| Compound | Space group | Case | Method | Remark | Result |
|---|---|---|---|---|---|
| amorphous Ga-Zn-O with Ga:Zn = 1:5 | - | H atom (neighbours Ga at 1.62 Å (which has 3 O), Zn at 1.90 Å (3 O); nearest O at 2.74 and 2.78 Å) at an O vacancy holding two H (charge +2; as one H on metal and a hydroxyl; the missing O was bonded to 2 Ga and 1 Zn; nearest metals Ga at 1.7 Å, Zn at 2.0 Å, Ga at 2.9 Å, Zn at 3.0 Å and Ga at 3.3 Å) | HSE06 on r2SCAN geometries | such values missed their lab check, which had only other elements; a learned potential made the glass | ²H NMR quadrupolar coupling parameter C_Q 0.063 MHz; η<sub>Q</sub> 0.33 |
| Br-doped wurtzite CdSe (P6₃mc) with Br on 2.78% of the Se sites (4.9×10²⁰ cm⁻³) | - | non-SOC calculation, ordered array of charge-neutral dopants, undoped r2SCAN+rVV10 cell parameters | LAK on r2SCAN geometries | not checked against measurements | folding-corrected band slope dE/dk at the Fermi surface relative to the undoped band's 0.99; spectral weight of the band crossing E<sub>F</sub> after unfolding 98 %; projection of the band onto Br atoms at the Fermi surface 1.4 %; pre-doping band weight on the replaced atom at E<sub>F</sub> 1.5 % |
| Ru(0001), with a full layer of H in fcc hollows | - | C atom (bonded to 2 H and 2 C) of intact adsorbed (3-aminopropyl)triethoxysilane, coverage 0.63 per nm² | PBEsol ΔSCF on r2SCAN+rVV10 geometries | not checked against measurements; at best metastable, as a reacted form is lower; the hole is probably overscreened in this small cell | core-level C 1s binding-energy shift (relative to C bonded to 2 H and 2 C in gaseous APTES, after adding the adsorbate-free surface's work function) 0.07 eV |
| bare m-HfO<sub>2</sub>(-111) surface | - | surface Hf atom (bonded to 6 O, and to F of the adsorbate; 1.3 Å below the adsorbate-free surface's top heavy atom) beside reacted SiMe3F (split into C3H9Si (on O) and F (on Hf)), surface coverage 0.76 nm⁻² | r2SCAN+rVV10 | other products may be lower | min. Hf-O bond distance 2.05 Å; longest Hf–O bond 2.23 Å; interatomic distance of the Hf-F bond (substrate to adsorbate) 2.02 Å |
| bixbyite yttrium oxide | - | vanadium-on-Y substitution, Y site surrounded by 6 O atoms averaging 2.28 Å away, m<sub>tot</sub>(q = 0) = 2 μB, m<sub>tot</sub>(q = -1) = 3 μB | hybrid DFT (HSE06) | the host also self-traps holes; such energies were too low in their lab check | E<sub>em</sub>^vert (h⁺ capture, initial q = -1) 2.78 eV; vertical photoionization energy for hole emission from charge state 0 5.34 eV |
| amorphous In-Zn oxide (In:Zn = 1:3) | - | O atom (bonded to 1 In and 3 Zn; 3.33 Å from the defect) at an O vacancy with one H 3.5 Å away (charge -1; as H on metal; the missing O was bonded to 1 In and 3 Zn; the metals nearest to the vacant site are Zn at 1.5 Å, Zn at 2.0 Å, Zn at 2.1 Å, In at 2.1 Å and In at 3.5 Å) | LAK on r2SCAN geometries | such values missed their lab check; a learned potential made the glass; it may ionize in a larger cell; metals trap two of the electrons, and in HSE06 such forms are almost never as stable as charge +1; the sign means little, as η is near 1 | nuclear quadrupole coupling constant C_Q of ¹⁷O 2.71 MHz |
| one adsorbed Ta atom on an Al(110) substrate | - | - | RPBE | the same calculation in r2SCAN+rVV10 missed its lab check on barriers; the adatom is metastable, as it's lower once it enters or rearranges the surface; it may sink or react before it hops | hopping barrier along the easiest diffusion direction 2.139 eV |
| elementary step Ta(CH<sub>3</sub>)<sub>3</sub>Cl<sub>2</sub>* → Ta(CH<sub>2</sub>)(CH<sub>3</sub>)<sub>2</sub>Cl<sub>2</sub>* + H* on the Si-terminated (10-12) surface of TaSi<sub>2</sub> at a preadsorbed Si coverage of 11.8 nm⁻² | - | supercell area of 1.53 nm² | harmonic transition-state theory on rev-vdW-DF2 | this method missed its lab check on clean surfaces' barriers; the surface itself rearranges; only an estimate, as no saddle converged; may be too fast, as any rise to the separated fragments isn't counted | log10 of the forward rate coefficient in s⁻¹ at 200 °C -1.4; log10 of the forward rate coefficient in s⁻¹ at 300 °C 0.8; log10 of the forward rate coefficient in s⁻¹ at 400 °C 2.4; log10 of the reactive sticking coefficient at 300 °C -10.9 |
| Ni<sub>2</sub>Al<sub>3</sub> | P-3m1 | vacancy-assisted Ag migration, on the Al sublattice, in a pair with one Al vacancy | DFT (r2SCAN) | in the lowest pair an atom of Ni has filled the Al vacancy and left its own site empty | QTAIM charge of Ag in the ground-state configuration -0.45 e; m_Ag, lowest-energy state 0 Bohr magnetons; relaxation volume Ω<sub>rel</sub> of the lowest-energy state -4.9 Å^3; d<sub>min</sub>(Ag-Ni) in the lowest-energy configuration 2.64 Å; d<sub>min</sub>(Ag-Al) in the lowest-energy configuration 2.70 Å |
| isolated slab with 6 metal-atom layers built from bulk P42/nmc ZrO<sub>2</sub> in the (101) orientation | - | indexed on a 3.6 × 3.6 × 5.2 Å cell, clean surfaces, 1 Y substituting for Zr and 1 interstitial H per 45 Å² cell, dopants in the subsurface cation layer | r2SCAN+rVV10 | not checked against measurements | Y substitution energy, bixbyite Y<sub>2</sub>O<sub>3</sub> and H<sub>2</sub>O in, monoclinic ZrO<sub>2</sub> out -0.143 eV per Y; Δ(E<sub>vac</sub>,near − E<sub>vac</sub>,far) on doping (faces near to and far from the dopants) 0.31 eV |
| Cu | Fm-3m | Sb on Cu's site | DFT (r2SCAN) | not checked against measurements | E<sub>sol</sub>(Sb) vs. bulk Sb 0.79 eV |
| hydroxylated rutile SnO2(110), with 4.7 terminal OH and 4.7 bridging OH per nm² | - | ordered monolayer of the aminosilane C14H16F17NSi (O-H* + R-SiMe2(NMe2) → O-SiMe2R* + HNMe2, R = 1H,1H,2H,2H-perfluorodecyl), 3.11 molecules/nm², 2 per cell | rev-vdW-DF2 | this kind of calculation missed its lab check; sensitive to the slab's thickness | monolayer height, measured from the uncoated surface's highest atom to the molecules' highest atom with H omitted 13.3 Å |
| the first intermediate in the aqueous cleavage of the Si-Si bond of SiH(OH)2-SiH3 (a cluster model of silicon) by HF2⁻ with NH4⁺ | - | 3 further explicit waters, etchant at 1 mol/L, its parts already together, associative path; at this point: adduct | B3LYP-D4/C-PCM | - | Si–Si(leaving group) distance 2.362 Å; new Si–F bond length 1.791 Å; ∠(new ligand–central atom–leaving group) 87 degrees |
| titanium digermanide | Fddd | C54 crystal structure, unit cell chosen so that b<sub>0</sub> < a<sub>0</sub> < c<sub>0</sub> | DFT (r2SCAN) | - | net Bader charge of Ti on the site with 10 Ge nearest neighbors 1.24 e; Bader net atomic charge on Ge with 5 Ti and 5 Ge nearest neighbours -0.62 e |
| amorphous Ga-Zn-O with Ga:Zn = 5:1 | - | O atom (neighbours Ga at 1.84 Å (which has 4 O), Ga at 1.85 Å (4 O), Ga at 1.92 Å (5 O); 3.8 Å from the defect) at interstitial H (charge -1; as H on metal; nearest metals Ga at 1.6 Å, Ga at 2.6 Å, Ga at 2.7 Å, Ga at 2.8 Å and Zn at 2.9 Å) | HSE06 on r2SCAN geometries | such values missed their lab check; a learned potential made the glass; usually not the lowest form at this charge | nuclear quadrupole coupling constant C_Q of ¹⁷O 6.44 MHz; η<sub>Q</sub> 0.51 |
| SiO<sub>2</sub> (amorphous, Si-CH<sub>3</sub> coverage 4.1 nm⁻²) | - | C atom (in C5H10O2; bonded to 3 H and C; one of 3 alike) of reacted tBuCOOH (turned into C6H13O2 (with CH3 from the slab, on Si)), surface coverage 0.69 nm⁻² | HSE06 ΔSCF on r2SCAN+rVV10 geometries | not checked against measurements; one small patch, and a learned potential made the glass; other products may be lower | core-level C 1s binding-energy shift (relative to C bonded to 3 H and C in gaseous tBuCOOH, a mean over 3 such atoms) -1.16 eV |
| Si<sub>0.5</sub>Ge<sub>0.5</sub> (100) (2×1) dimer-reconstructed surface, one H per dimer atom, partly Cl-substituted (1.6 Cl/nm² in place of H) | - | recoil ejection of Cl from the surface, outermost Cl coordinated to 1 Si of the surface, kicked straight out along the normal, lateral cell area 1.22 nm², 0 K | HSE06 on r2SCAN geometries | not checked against measurements | ΔE for removal of neutral Cl to infinity (all atoms frozen) 4.18 eV |
| gas-phase dissociative electron attachment e⁻ + V(NtBu)Br3 → V(NtBu)Br2 + Br⁻ | - | - | ωB97M-V//ωB97X-D3(BJ) | not checked against measurements; the double hybrid and the other functionals disagree | thermochemical threshold at 0 K -0.69 eV |
| oxidation of the Ge-Ge bond in the Ge(GeH<sub>3</sub>)<sub>3</sub>-GeH<sub>3</sub> cluster (a model for germanium) by H<sub>2</sub>O<sub>2</sub> in the presence of NH<sub>3</sub> in aqueous medium | - | one-step oxidation by 1 molar preassociated etchant with 3 added explicit waters | ωB97M-V/C-PCM//B3LYP-D4 | this method missed its lab check; the change with temperature is unreliable; probably too high, as this functional overestimates saddles with a long O-O bond; ωB97M-V's barriers for Ge and SiGe are far above those from measured etch rates | per-bond log10 TST rate (rate in s⁻¹) for 1 M preassociated etchant at T = 80 °C -11.7 |
| non-crystalline TiSi<sub>2</sub>O<sub>6</sub> | - | one Cl2 molecule | transition-state theory on PBE0-D3(BJ) on r2SCAN+rVV10 geometries | not checked against measurements; a learned potential made the glass; for the intact gas, which may also react with the glass; uncertain by an order of magnitude or more; a real film may be far more permeable; in some cells counted from a lower form of the glass, or a lower path may be missing | base-10 logarithm of the dilute-gas permeability P in mol/(m s Pa) at 200 °C, median across 5 cells -37.1; base-10 logarithm of the dilute-gas permeability P in mol/(m s Pa) at 400 °C, median across 5 cells -30.9; base-10 logarithm of the dilute-gas permeability P in mol/(m s Pa) at 900 °C, median across 5 cells -24.5 |
| the gas-phase dissociative electron attachment e⁻ + TaCl4(Me-amd) → TaCl3(Me-amd) + Cl⁻ | - | Me-amd: N,N'-dimethylacetamidinato | ωB97M-V//ωB97X-D3(BJ) | not checked against measurements | thermochemical threshold at 0 K 0.20 eV |
| amorphous Ga-Zn-O with Ga:Zn = 1:1 | - | O atom (bonded to 1 Ga and 2 Zn; 4.00 Å from the defect) at interstitial H (charge -1; as a hydroxyl; nearest metals Zn at 2.4 Å, Zn at 2.4 Å, Zn at 2.5 Å, Zn at 2.6 Å and Ga at 2.7 Å) | HSE06 on r2SCAN geometries | such values missed their lab check; a learned potential made the glass; metals trap two of the electrons; includes a lasting rearrangement of the glass | nuclear quadrupole coupling constant C_Q of ¹⁷O 4.93 MHz |
| Si–H bond-breaking reaction of the model silicon cluster Si(SiH<sub>3</sub>)<sub>3</sub>-H with OH⁻ in water | - | microsolvated by 6 extra waters, 1 mol/L etchant, associative route, not the most favorable path found | ωB97M-V/C-PCM//B3LYP-D4 | this method missed its lab check | Gibbs free energy barrier at 25 °C (largest rise from the reactants or any preceding minimum) 84.4 kJ mol⁻¹ |
| interstitial H in amorphous In-Ga-Sn oxide (In:Ga:Sn = 1:1:1) | - | mean over sites | DD-PBE0 + transition-state theory with r2SCAN prefactors | a learned potential made the glass; not checked against measurements; in r2SCAN it would probably ionise first at some sites | lg(k/s⁻¹) for the lowest-barrier H jump from metal to metal at 100 °C in charge state -1 4.0; lg(k/s⁻¹) for the lowest-barrier H jump from metal to metal at 250 °C in charge state -1 6.7; lg(k/s⁻¹) for the lowest-barrier H jump from metal to metal at 400 °C in charge state -1 8.2 |
| a free-standing (0001) film of 6 cation layers cut from hexagonal (P-3m1) La2O3 | - | indexed on a 3.9 × 3.9 × 6.1 Å cell, 2×2 cell, bare, doped with 1 Sc for La per 53 Å² cell, dopants in the second cation layer | one-shot HSE06 on r2SCAN+rVV10 orbitals and geometries | the same calculation in r2SCAN+rVV10 missed its lab check | segregation energy from the film center, negative if favorable -0.142 eV per Sc |
| MgF<sub>2</sub>(110) surface | - | ligand transfer F* + SiHCl(CH3)2 → H* + SiFCl(CH3)2, which hands H to a top Mg atom (originally bonded to 5 F), 1.58 nm² supercell | rev-vdW-DF2//r2SCAN+rVV10 | r2SCAN+rVV10 missed its lab check on barriers; a lower path may exist; the barrier may be largely the molecule's release from another site; the ligand ends on another atom | effective barrier including desorption, defined as the largest rise from any state to a later state 1.78 eV |
| amorphous HfOF2 | - | reaction Hf* + F* + SiH4(g) → HfH* + SiH3F(g) at a top Hf atom (originally bonded to 6 F), 1.39 nm² cell | HSE06-D3(BJ)//r2SCAN+rVV10 | not checked against measurements; one site of one small amorphous model | ΔE<sub>uptake</sub> of the ligand 0.98 eV |
| wurtzite AlN | P63mc | Ir on Al's site, charge -1, spin 3/2, about C3v symmetry, nucleus: Ir with 4 N at 2.10 to 2.14 Å, part of the defect and with the most spin | hybrid DFT (HSE06) | - | spin density integrated over the atom's Voronoi cell 1.949 electrons; local s-channel spin population (PAW-sphere projection) 0.101 electrons; N<sub>p</sub>↑ − N<sub>p</sub>↓ in the atom's PAW sphere 0.045 electrons; N<sub>d</sub>↑ − N<sub>d</sub>↓ in the atom's PAW sphere 1.628 electrons; f-electron spin density integrated over the atomic PAW sphere 0.001 electrons |
| 3C-silicon carbide | F-43m | complex formed by an O-on-C substitution and the Si vacancy, lowest-energy configuration for each charge state | hybrid DFT (HSE06) | the spin is unsure; not checked against measurements | ε(0/-1) − E<sub>VBM</sub> at ΔV/V = -1.5% (hydrostatic) 2.190 eV; ε(0/-1) − E<sub>VBM</sub> at ΔV/V = +1.5% (hydrostatic) 2.166 eV; ε(0/-1) − E<sub>VBM</sub> for the lowest-energy orientation under [110] uniaxial stress at -1% strain 2.105 eV |
| bare Ir(111) | - | surface Ir atom (bonded to 9 Ir, and to O of the adsorbate; 0.1 Å above the adsorbate-free surface's top heavy atom) beside the adsorbed product of the step AlMe2(OiPr) → AlMe(OiPr)* + Me*, coverage 0.98 per nm² | RPBE ΔSCF on r2SCAN+rVV10 geometries | its lab check passed, but had no case like this; the product may have lower forms | Ir 4f7/2 BE (vs. E<sub>F</sub>, one-point calibration to experiment) 60.74 eV; Ir 4f7/2 CLS relative to the substrate component -0.07 eV |
| K-doped polar orthorhombic HfO<sub>2</sub> (Pca2₁) with K on 6.25% of cation sites and charge-compensating vacancies on 4.69% of O sites | - | stress-free, Hf<sub>30</sub>K<sub>2</sub>O<sub>61</sub> SQS supercell, one configuration | DFT-LDA | not checked against measurements; the polar phase is strongly distorted | tr(ε<sub>∞</sub>)/3 5.00 |
| a-In–Ga–Zn–O with cation ratio In:Ga:Zn = 3:2:1 | - | Ga atom (with a share of the trapped electrons; neighbours O at 1.85, 1.90 and 1.95 Å; nearest metal Ga at 2.44 Å; 1.77 Å from the defect) at an O vacancy (charge 0; the missing O was bonded to 2 In and 2 Ga; nearest metals Ga at 1.7 Å, Ga at 1.8 Å, In at 2.0 Å, In at 2.4 Å and In at 3.5 Å) | DFT (r2SCAN) | not checked against measurements; a learned potential made the glass; includes a lasting rearrangement of the glass; with the core hole its sign may differ | initial-state chemical shift of the Ga 1s binding energy from its mean in the defect-free film 0.50 eV; initial-state ΔBE(Ga 1s) vs. the same atom without the defect 0.25 eV |